First-principles data

Q: What does DFT (r2SCAN) give for defect complex of an oxygen vacancy and an added hydrogen atom near the a-Al₂O₃/a-InGa₃Zn₂O₈ heterointerface (d_int = 0.3 Å (in a-InGa₃Zn₂O₈, from interface #1)) (remark: one site in one model; one charge is only metastable; the passivant doesn't stay bonded at the defect; includes a wider rearrangement of the stack; its depth differs with its charge; the same calculation in HSE06 missed its lab check)?
A: The transition level above valence band of amorphous InGa3Zn2O8 (+3/+2) is 3.96 eV.